Crystal  Case  Functional  Zr-O Wiberg bond order (bond to the leaving group)  Intrinsic atomic orbital charge on the central Zr [e]  Intrinsic atomic orbital charge on the leaving O [e]
second intermediate along the pathway by which HF breaks the Zr–O bond of ZrF₃-OZr(OH)₃ (a cluster representing ZrO₂) in water  3 further explicit waters, etchant at 1 mol/L, a path on which the metal first binds the new group; at this point: with the bond whole and a new group other than water on the metal  ωB97M-V/SMD//B3LYP-D4  0.48  1.89  -0.83
the third transition state in the aqueous cleavage of the Zr-O bond of Zr(OSiH3)2(OH)-OSiH3 (a cluster model of a silicate of Zr) by H3PO4  3 further explicit waters, etchant at 1 mol/L, a path on which the metal first binds the new group; at this point: Zr-O breaks  ωB97M-V/SMD//B3LYP-D4  0.14  1.76  -0.89
transition state in the aqueous cleavage of the Zr-O bond of ZrF3-OSi(OH)3 (a cluster model of a silicate of Zr) by OH⁻  3 further explicit waters, etchant at 1 mol/L, hydrolysis; at this point: Zr-O breaks  ωB97M-V/SMD//B3LYP-D4  0.05  1.87  -0.93